Calculated properties

r2SCAN+rVV10 run on bare (111) face of copper, reaction [C2H3O2]* + HfCp(NMe2)3 → NMe2* + [C2H3O2]Hf(C5H5)(NMe2)2* (HfCp(NMe2)3 = (cyclopentadienyl)tris(dimethylamido)hafnium) at a full inhibitor layer of acetic acid (bound by AcOH → C2H3O2* + ½ H2; 6.7 per nm²), less one molecule per cell,, 1.48 nm² cell (remark: an unconfirmed saddle) finished: Hf–O distance of the forming or breaking bond in the activated complex = 2.10 Å, Hf–N distance of the forming or breaking bond in the activated complex = 2.89 Å, N–Cu distance of the forming or breaking bond in the activated complex = 2.03 Å
r2SCAN+rVV10 run on bare (110) face of molybdenum, reaction [C2H5O]* + Hf(NMe2)4 → NMe2* + [C2H5O]Hf(NMe2)3 (Hf(NMe2)4 = tetrakis(dimethylamido)hafnium) at a full inhibitor layer of ethanol (bound by EtOH → C2H5O* + ½ H2; 5.9 per nm²), 1.54 nm² cell (remark: an unconfirmed saddle) finished: Hf–O distance of the forming or breaking bond in the activated complex = 2.77 Å, Hf–N distance of the forming or breaking bond in the activated complex = 2.28 Å, N–Mo distance of the forming or breaking bond in the activated complex = 2.42 Å
r2SCAN+rVV10 run on SiO2 (amorphous, dried, strained exposed Si, 1.4 free OH/nm²), reaction HfCl4 → HfCl3* + Cl* at a full inhibitor layer of aniline (bound by aniline → C6H6N* + H*; 1.4 per nm²), 1.45 nm² cell (remark: an unconfirmed saddle; one patch of a glass that a learned potential made; the slab has a lower form) finished: Hf–O distance of the forming or breaking bond in the activated complex = 1.91 Å, Cl–Si distance of the forming or breaking bond in the activated complex = 2.55 Å, Hf–Cl distance of the forming or breaking bond in the activated complex = 2.66 Å, O–Si distance of the forming or breaking bond in the activated complex = 3.35 Å
r2SCAN+rVV10 run on bare (0001) face of ruthenium, reaction [C6H15O3Si]* + Hf(NEtMe)4 → NEtMe* + [C6H15O3Si]Hf(NEtMe)3* (Hf(NEtMe)4 = tetrakis(ethylmethylamido)hafnium) at a full inhibitor layer of trimethoxy(propyl)silane (bound by Si(nPr)(OMe)3 → SiC6H15O3* + ½ H2; 1.9 per nm²), 1.57 nm² cell finished: Hf–O distance of the forming or breaking bond in the activated complex = 2.34 Å, Hf–N distance of the forming or breaking bond in the activated complex = 2.80 Å, N–Ru distance of the forming or breaking bond in the activated complex = 2.28 Å
r2SCAN+rVV10 run on bare (110) face of tungsten, reaction [C5H7O2]* + HfCp(OMe)3 → OMe* + [C5H7O2]Hf(C5H5)(OMe)2* (HfCp(OMe)3 = (cyclopentadienyl)trimethoxohafnium) at a full inhibitor layer of acetylacetone (enol) (bound by Hacac → C5H7O2* + ½ H2; 2.7 per nm²), 1.48 nm² cell finished: smaller reactive Hf-O separation at the transition state = 2.22 Å, longer of the two reacting Hf-O distances at the TS = 2.71 Å, O–W distance of the forming or breaking bond in the activated complex = 2.10 Å
r2SCAN+rVV10 run on amorphous HfO2 with 6.7×10¹⁴ OH/cm², reaction HfCl4 → HfCl3* + Cl* at a full inhibitor layer of benzenethiol (bound by PhSH + OH* → C6H5S* + H2O; 4.2 per nm²), less one molecule per cell,, 1.19 nm² cell (remark: one patch of a glass that a learned potential made) finished: Hf–O distance of the forming or breaking bond in the activated complex = 2.38 Å, smaller reactive Cl-Hf separation at the transition state = 2.58 Å, longer of the two reacting Cl-Hf distances at the TS = 3.29 Å
r2SCAN+rVV10 run on amorphous Si3N4 film surface with NH2 and NH site densities of 4.3 and 4.3 nm⁻², respectively, reaction [CH3O3S]* + HfCp(NMe2)3 → NMe2* + [CH3O3S]Hf(C5H5)(NMe2)2 (HfCp(NMe2)3 = (cyclopentadienyl)tris(dimethylamido)hafnium) at a full inhibitor layer of methanesulfonic acid (bound by MeSO3H + NH2* → CH3SO3* + NH3; 3.4 per nm²), less one molecule per cell,, 1.16 nm² cell (remark: an unconfirmed saddle; one patch of a glass that a learned potential made; the slab has a lower form) finished: Hf–O distance of the forming or breaking bond in the activated complex = 3.91 Å, N–Si distance of the forming or breaking bond in the activated complex = 2.43 Å, Hf–N distance of the forming or breaking bond in the activated complex = 2.41 Å, O–Si distance of the forming or breaking bond in the activated complex = 1.74 Å